Simulation summary

compound & theory & remark & result \\
\hline
Hg0.125Zn0.875Se0.625Te0.375/In0.0625Al0.1875Ga0.75As0.375P0.0625Sb0.5625 interface, (110) orientation, at the in-plane lattice constant of InP & HSE06 + spin-orbit coupling & - & valence band offset Ev(Hg0.125Zn0.875Se0.625Te0.375) − Ev(In0.0625Al0.1875Ga0.75As0.375P0.0625Sb0.5625) -0.746 eV; computed energy gap of Hg0.125Zn0.875Se0.625Te0.375 1.499 eV; computed energy gap of In0.0625Al0.1875Ga0.75As0.375P0.0625Sb0.5625 0.972 eV \\
Ba3Ru in contact with a-SiO2 & r2SCAN & a learned potential made the glass & effective work function (EWF) 2.758 eV; separated-electrode WF 2.239 eV \\